Calculated properties

With rev-vdW-DF2, we obtain for atomic oxygen adsorbed on molybdenum (110) with CO preadsorbed at 7.1 per nm² (1.12 nm² surface supercell) a Bader charge on the adsorbate (net) of -1.04 e, a change in work function due to adsorption of -0.13 eV and a highest harmonic vibrational frequency of the adsorbate of 506 1/cm.
With r2SCAN + a Boltzmann size-effect model, we obtain for MgIn3 [No. 221] ((111) surface orientation, in-plane transport direction orthogonal to [10-1], no grain boundaries, purely diffuse surface scattering) (remark: not checked against measurements; its bulk resistivity comes from a calculation that missed its lab check) a thin-film resistivity at 295 K and 5 nm thickness of 16.1 μΩ-cm, a thin-film resistivity at 295 K and 10 nm thickness of 12.3 μΩ-cm and a thin-film resistivity at 295 K and 20 nm thickness of 10.2 μΩ-cm.
Calculations on the gas-phase reaction CH3N(CH3)CH2C(CH3)O → CH3N(CH2)CH3 + CH3CO with a collision-limit estimate on ωB97M(2)//PBE0-D3(BJ) with Lindemann falloff (remark: not checked against measurements) yield a log10 of the upper limit to the rate constant in s⁻¹ at 300 °C in 100 Pa of N2 of -8.3.
With LAK + Landauer transport, we obtain for interstitial O at the Σ7 (321)[-111] symmetric tilt grain boundary in CsCl-type NiAl (solute coverage of 1.09 nm⁻²) (remark: the same calculation in r2SCAN missed its lab check on pure metals' clean boundaries; the solute changed the boundary's structure; may not be converged) a ΔRA relative to the clean boundary of -0.109 fΩ m², an areal resistance of 0.681 fΩ m², a mean reflection coefficient for electrons of 41.5 % and a Landauer conductance per unit cross-sectional area of 0.6093 ×10¹⁵ S/m².
Calculations on the aqueous cleavage of the Si-Si bond of Si(OH)3-SiH3 (a cluster model of silicon) by HF2⁻ (6 further explicit waters, etchant at 1 mol/L, associative path) with ωB97M-V/SMD//B3LYP-D4 (remark: this method missed its lab check) yield a Gibbs energy change ΔG for forming the prereaction complex from the separated reactants at 25 °C of 16.6 kJ/mol, a first transition-state free energy referenced to the reactants at infinite separation (silicon–fluorine bond formation, 25 °C) of 55.1 kJ/mol, a relative Gibbs energy of the intermediate adduct (25 °C, separated reactants taken as zero) of 42.1 kJ/mol, a G(TS2) − G(separated reactants) for Si–Si breaking with 2 H transfers at 25 °C of 63.4 kJ/mol and a relative free energy of the product complex (PC) at 25 °C, with the sum of the isolated reactants set to zero of -105.3 kJ/mol.
Calculations on a freestanding ZrO2 membrane with (110) faces and 8 cation layers, derived from the monoclinic P21/c polymorph (double-sided HCl adsorption, 3 per side per 39 Å² cell) with LDA on r2SCAN+rVV10 geometries (remark: not checked against measurements) yield a surface energy γ (mean of both faces, relative to the crystal and free HCl at 0 K) of -0.58 J/m², an energy with respect to the bulk monoclinic (P21/c) phase and isolated HCl at 0 K of -173.5 meV per cation and an integral adsorption energy per HCl, starting from the uncovered film (negative for exothermic uptake) of -1.716 eV.
With r2SCAN with HSE06 band edges, we obtain for Er(Ti) in anatase (TiO2) (at the chemical-potential limit giving the lowest formation energy, Δμ(Er) = -8.29 eV, Δμ(Ti) = -7.8 eV (elemental references)) (remark: the guest's 4f shell is frozen; not checked against measurements) a formation energy at the VBM for charge state -1 of 3.79 eV and a defect formation energy E^f for a mid-gap Fermi level of 1.97 eV.
Calculations on BH2I(a) → BH2(a) + I(a) on the Cu(111) facet with RPBE//rev-vdW-DF2 (remark: no saddle, as the path falls straight to the products; a reactant or product has no intact minimum) yield a maximum energy along the proposed reaction path, relative to the gas-phase reactant of -0.52 eV.
Calculations on the band of the bend of OH bonded to Si (the highest in wavenumber of 3 such; one mode per cell) at the reacting site after the step O-H* + SiH3(NiPr2) → O-SiH3* + HNiPr2 on a-SiO2 (4.1 OH/nm²) (1.5 nm² supercell) with rev-vdW-DF2 (remark: such values missed their lab check in r2SCAN+rVV10; one small patch, and a learned potential made the glass; the product may have lower forms) yield a harmonic frequency of 1141 1/cm.
Calculations on tetrakis(dimethylamido)molybdenum adsorbed on a full inhibitor layer of acetic acid (bound by AcOH → C2H3O2* + ½ H2; 7.4 per nm²) on clean tungsten (110) surface (1.48 nm² supercell, gas pressure 10 Pa) with transition-state theory on r2SCAN+rVV10 (remark: not checked against measurements; with estimated vibrations) yield a log10 θ_mol,eq (fractional, non-reactive) at 250 °C of -10.3.
With DFT (LDA), we obtain for a 4-layer stack of H-MoTe2 in AbA CaC BcB CbC stacking (stacking listed bottom to top, anions in uppercase) (remark: not checked against measurements) a valence band maximum with respect to the top-surface vacuum level of -4.936 eV and a conduction band edge with respect to the vacuum level above the slab of -4.185 eV.
Calculations on the hop of a single Ga impurity into an adjacent Ta vacancy in Ta [No. 229] (2.86 Å hop along (0.5, 0.5, 0.5) in fractional coordinates) with PBEsol + a wind-force scattering model (remark: the same calculation in r2SCAN missed its lab check; its sign is often wrong in transition metals) yield a wind effective valence times resistivity, K, with the current parallel to the atomic jump (negative sign for a wind force along the electron flow) of 84 μΩ-cm.
With HSE06-D3(BJ) on r2SCAN+rVV10 geometries, we obtain for a bilayer of H-MoSTe (Te-Mo-S from the bottom) on MoSe2 in AbA AcA stacking (stacking listed bottom to top, anions in uppercase, layers strained to a common in-plane lattice constant) (remark: not checked against measurements) a dipole potential step (upper vacuum relative to lower vacuum) of -1536.1 mV.
Calculations on the gas-phase reaction ZrCl3(dmae) → ZrCl3 + dmae (dmae: 2-dimethylaminoethoxo) with a collision-limit estimate on ωB97M-V//PBE0-D3(BJ) (remark: not checked against measurements) yield a common logarithm of an upper bound on the high-pressure-limit rate constant in s⁻¹ at 200 °C of -39.3, a common logarithm of an upper bound on the high-pressure-limit rate constant in s⁻¹ at 300 °C of -28.9 and a common logarithm of an upper bound on the high-pressure-limit rate constant in s⁻¹ at 400 °C of -21.6.
Calculations on the etch step (*Si)3Si• + HCl(g) → (*Si)3SiCl + H(g) (the dangling bond taking Cl from HCl) on Si(111) surface with each topmost Si atom bonded to one H atom (1.15 nm² supercell) with rev-vdW-DF2//r2SCAN+rVV10 (remark: r2SCAN+rVV10 missed its lab check on barriers; semilocal DFT tends to lower or remove radicals' barriers) yield a ΔE‡ relative to the adsorbed reactants of 0.69 eV, a TS energy relative to isolated reactants of 0.46 eV and an Ea,rev (from adsorbed products) of 0.12 eV.
Calculations on the reaction Cu(CH3C(O)CHC(CH2)O)(P(CH3)3)* → Cu(P(CH3)3)* + CH3C(O)CHC(CH2)O* on Al-terminated θ-CuAl2(001) with harmonic transition-state theory on rev-vdW-DF2 (remark: this method missed its lab check on barriers; no saddle was found on the path; a reactant or product has no intact minimum) yield a log10 of the site-normalized backward rate constant in s⁻¹ at unit coverages, 300 °C of 3.0.
With r2SCAN + SOC, we obtain for Pt2Ga3 [No. 164] (r2SCAN-relaxed structure) a ρ₀λ product along a (constant mean free path approximation) of 13.6 ×10⁻¹⁶ Ω m², a (ρ₀λ)_c, constant mean free path of 27.6 ×10⁻¹⁶ Ω m² and a product of bulk resistivity and electron mean free path ρ0λ (constant λ, conductivity averaged over directions) of 16.3 ×10⁻¹⁶ Ω m².
With RPBE, we obtain for Ta 6-atom cluster supported on TiN(111) with a complete O layer occupying the next layer of N sites (adsorption only, no surface reaction) (remark: the same calculation in r2SCAN+rVV10 missed its lab check; a larger cell may hold a lower, longer shape; rests on an intact structure that is metastable against reacting with the surface; an idealized termination) an energy of the heaped or upright form less the flat-lying form of -1.96 eV.
With HISS, we obtain for extra O atom at an interstitial site near the amorphous Al2O3/amorphous InGa3Zn2O8 interface (1.2 Å into the amorphous Al2O3 from interface 2, bonded to 1 Ga + 1 O + 1 Zn at charge +2, bonded to 2 Al + 1 Zn at charge -2) (remark: one site in one model; includes a wider rearrangement of the stack; not converged with the cell's size; the same calculation in HSE06 missed its lab check) a disproportionation energy U_eff for 2 D^q → D^(q+1) + D^(q−1), q = -1 of -1.14 eV.
With B2GP-PLYP-D3(BJ)//ωB97X-D3(BJ), we obtain for the gas-phase dissociation GaF(NH2) → Ga(NH2) + F (remark: not checked against measurements) a D_0 of 3.51 eV.
Calculations on the reaction Hf(NMe2)4 → C8H23HfN4* + H* (by C-H scission; Hf(NMe2)4 = tetrakis(dimethylamido)hafnium) at a full inhibitor layer of iodoethane (bound by EtI → C2H4* + I* + ½ H2; 2.5 per nm²) on clean ruthenium (0001) surface (1.57 nm² supercell, gas pressure 10 Pa) with transition-state theory on r2SCAN+rVV10 (remark: not checked against measurements; with estimated vibrations) yield an Arrhenius activation energy of the reaction from the adsorbed state at 250 °C of 0.60 eV, a log10 of the forward prefactor in s⁻¹ at 250 °C, with the adsorbed state as the initial state of 8.6, a log10 of the rate constant from the adsorbed state in s⁻¹ at 250 °C of 2.9, a log10 of the backward rate constant (s⁻¹) at 250 °C of 10.7 and a lg of the reactive collision probability at the surface at 250 °C of -7.6.
Calculations on the loss of H⁻ from GeH2(OH) on gas-phase electron attachment to leave neutral GeH(OH) with ωB97M-V//ωB97X-D3(BJ) (remark: not checked against measurements) yield a minimum energy thermochemically required for the reaction at 0 K of 0.97 eV.
With hybrid DFT (HSE06), we obtain for Co(Hf) in monoclinic HfO2 [No. 14] (spin state with total moment 3 μB for defect charge +2 and 2 μB for defect charge +1, metastable form of the defect at charge +1) (remark: the same atoms are lower as another defect; the spin is unsure; such energies were too low in their lab check) a classical (Franck-Condon) emission energy for radiative electron capture at charge +2 of 4.36 eV.
With HISS, we obtain for extra H atom at an interstitial site near the amorphous Al2O3/amorphous SiO2 interface (distance to interface 2 = 1.5 Å, in a-SiO2, CN(O) = 1 at q = +1, CN(Al) = 1 at q = -1) (remark: one site in one model; its depth differs with its charge; the same calculation in HSE06 missed its lab check) a disproportionation energy U_eff for 2 D^q → D^(q+1) + D^(q−1), q = 0 of -3.90 eV.
With rev-vdW-DF2, we obtain for Al(C2H5)2Cp adsorbed on Al-terminated Al3Ta(110) (remark: this method missed its lab check; some starts fell apart, so it may be short-lived) a formation energy (against Al(C2H5)2Cp(g)) of -0.89 eV and a formation energy referenced to solid Al and gas-phase CH4 and H2 of 7.74 eV.
With HSE06 + Boltzmann transport with a constant mean free path, we obtain for skutterudite LaOs4As12 (r2SCAN-relaxed structure) (remark: the same calculation in r2SCAN missed its lab check) a low-field ordinary Hall constant at 295 K (positive if hole-like) of 18.4 ×10⁻¹⁰ m³/C.
With RPBE//rev-vdW-DF2, we obtain for the (102) face of Ni2Si [No. 62] (outer planes as cut: Ni/Ni/Si/Si at depths of 0.0/0.5/0.7/0.8 Å, axes: 5.0 × 3.7 × 7.0 Å) (remark: not checked against measurements) an E_vac − EF of 4.55 eV. As measured, Ni2Si (Pnma) has a work function of 4.9 eV.
Calculations on a H(i)-C(Si) pair in β-Si3N4 [No. 176] (defect charge -1, Cs point symmetry) with RPBE at r2SCAN's lattice (remark: the defect has a further local mode, which wasn't calculated) yield a carbon–hydrogen bond distance in the defect center of 1.097 Å.
With rev-vdW-DF2 on r2SCAN+rVV10 geometries, we obtain for the reaction Hf-O + NH3 → Hf-NH2 + H-O of one molecule with one Hf-O bond in a-HfSiO4 (for one 2.11 Å bond chosen as representative, with 6 O around the Hf under attack and 1 Si plus 2 Hf around the leaving O, at 92° and 135° to the bond) (remark: barely checked against measurements; a learned potential made the glass; other bonds change too; probably about 0.2 eV too low, to judge by coupled cluster on molecules; the search is unsure in glasses with a metal; the attacked bond doesn't fully break) a transition state energy ETS (referenced to the free gas and pristine glass) of 1.57 eV and a reaction barrier measured from the molecule's most stable state beside the bond of 1.81 eV.
With hybrid DFT (HSE06), we obtain for F(i) in cubic In2O3 (charge 0, spin 1/2, about C1 symmetry, nucleus: F with 2 In at 2.12 to 2.17 Å and 1 O at 2.26 Å, part of the defect, 2.26 Å from the atom with the most spin) an integrated spin magnetization in the atom's Voronoi volume of 0.072 electrons, a s contribution to the site's PAW-sphere spin magnetisation of 0.002 electrons and a PAW-sphere p spin population of the atom of 0.071 electrons.
With r2SCAN-D4//ωB97X-D3(BJ), we obtain for the gas-phase dissociation AlMe(NH2) → AlMe + NH2 (remark: not checked against measurements) a D_0 of 3.14 eV.
Calculations on Mg diffusion by exchange with a vacancy in Al3Sc [No. 221] (on the Al sublattice, in a pair with one Al vacancy) with RPBE on r2SCAN geometries (remark: not checked against measurements) yield a solute–vacancy binding energy (positive = attractive) of -0.05 eV.